Computed values

K₂PbSnSb₂ (P3m1, no. 156) by PET-OMat-S (machine-learned potential) => polycrystalline shear modulus in the Voigt-Reuss-Hill approximation 10.72 GPa, Young's modulus (Voigt–Reuss–Hill average) 27.06 GPa, stiffness matrix element C11 36.40 GPa, stiffness matrix element C12 12.79 GPa, stiffness matrix element C13 12.13 GPa, stiffness matrix element C33 26.07 GPa